We ran ωB97X-D3(BJ) on gaseous RhH(CH3)Cp(CO) and found that its permanent electric dipole moment (μ) is 2.06 D.